DFT results

With DFT (r2SCAN), we obtain for Tb5Ge3B (P63/mcm) an unscreened Drude plasma energy of 2.19 eV, a lowest bare plasma energy over all polarisations of 1.66 eV, a lowest plasmon frequency of 14.85 eV, a solar absorptance of an opaque sample of 50 %, a fraction of daylight transmitted by a 10-nm-thick film of 31 % and an energy width ΔE of the hyperbolic window of 0.00 eV.

Calculations on Ca3Pt3Si (C2/m) with DFT (r2SCAN) yield a CIELAB lightness of 74, an a* value of 2, a CIE 1976 b* coordinate of 4 and a C*_ab of 4.

Calculations on cubic perovskite PbVO3 with r2SCAN+U yield a D(E_F) of 0.30 per eV per atom.

With r2SCAN+rVV10, we obtain for C4H6N4O8 (P-1) a nitrogen 2p occupation number per atom of 2.2 and a N 2p-band center vs. VBM (occupied states) of -7.21 eV.

Calculations on Ni3Zn (I4/mmm) with DFT (r2SCAN) yield a 400–700 nm absorption cross section per volume of a sphere in water in the small-particle limit of 18 μm²/μm³ and a 700–1350 nm absorption cross section per volume of a sphere in water in the small-particle limit of 3.5 μm²/μm³.

Calculations on Mg3MoN4 (Pmn21) with DFT (r2SCAN) yield an avg. Bader charge (Mg) of 1.71 e, an avg. Bader charge (Mo) of 2.26 e and an avg. Bader charge (N) of -1.84 e.

Calculations on the 119Sn Mössbauer parameters of Sr2Zn4AlSn3 (P-4m2) with DFT (r2SCAN) yield an average isomer shift relative to CaSnO3 or SnO2 of 1.84 mm/s.

Calculations on AgNiAuO4 (Imma) with hybrid DFT (HSE06) yield a calculated energy gap of 0.23 eV.